Task: estimate the r2SCAN+rVV10 result for In5Ba2As5 in Pnma, No. 62.
Answer: shear modulus 28 GPa and tensile modulus 71 GPa

Q: What does the study of a defect (r2SCAN, against HSE06's band edges) give for interstitial Cu in Cu2GeO3 in Cc?
A: The defect formation enthalpy at mid-gap E_F under the growth conditions most favourable to the defect is 1.09 eV and the formation energy of the interstitial with the Fermi level at midgap, referenced to the pure element is 1.09 eV.

Task: estimate the r2SCAN, against HSE06's band edges result for a Co dopant on an Al site (Co_Al) in Al3GaP4 in P-43m, No. 215.
Answer: donor ionization energy ΔE_D from the conduction band edge 1.86 eV, acceptor CTL w.r.t. VBM 0.74 eV, energy separation between the deepest defect level and the nearest band edge 0.74 eV, defect emission peak energy 1.29 eV and classical capture barrier 1.47 eV

Q: What does r²SCAN give for Al2BaO4 in P2_1/c, No. 14?
A: The bulk modulus B_0 is 91 GPa.

Q: What does HSE06 give for a neutral vacancy on the O sublattice (V_O) in ZrAg2TeO6 in R3, No. 146?
A: The change in net spin moment caused by a single vacancy is 0.00 μB.

Q: What does r2SCAN+rVV10 give for Ca2PO3N in Pnma, No. 62?
A: The E_f is -2.7 eV per atom.

Task: estimate the the study of adsorption in HSE06 (starting from r2SCAN's structures) result for a (1 1 0)-oriented surface of stannite CdCu2GeSe4 in I-42m, No. 121 (slab: large).
Answer: energy of adsorption of CO from the Heyd–Scuseria–Ernzerhof (HSE06) functional -0.63 eV

Task: estimate the HSE06 result for In3AgAs2Te2 in P-4m2, No. 115.
Answer: theoretical minimum vertical gap between the valence and conduction bands 0.42 eV and theoretical band-gap energy (incl. SOC) 0.25 eV

Task: estimate the RPBE result for a (1 0 0)-oriented surface of Sn2CuNiLa in P4/nmm, No. 129 (slab: large).
Answer: hydrogen adsorption energy calculated with the RPBE functional -0.536 eV

Task: estimate the RPA, on RPBE's structures result for a (10-11)-oriented surface of PdMnGe in P-62m, No. 189.
Answer: RPA adsorption energy of H -0.14 eV

Task: estimate the PBEsol result for full-Heusler VMn2Ge.
Answer: E_f -0.3 eV per atom

Task: estimate the r²SCAN result for a dilute Mn impurity in MnTi15Si16 in Cm, No. 8.
Answer: impurity solution enthalpy 0.17 eV, dopant solution energy at the solubility limit 0.84 eV, volume change per dopant atom -1.5 Å³ and E_b (solute–vacancy) 0.24 eV

Task: estimate the HSE06 result for PdCd6O8 in Fm-3m, No. 225.
Answer: theoretical minimum vertical gap between the valence and conduction bands 1.56 eV

Q: What does r²SCAN give for Sm3ErO6 in Ia-3?
A: The high-frequency dielectric constant ε_∞ (r2SCAN) is 3.88.

Task: estimate the r²SCAN result for a neutral Mn vacancy in Mn11Pd21 in P4/mmm.
Answer: change in net spin moment caused by a single vacancy 5.77 μB

Task: estimate the r²SCAN result for Ga3Nb12Sb in Pmmm, No. 47.
Answer: volume per atom 18 Å^3/atom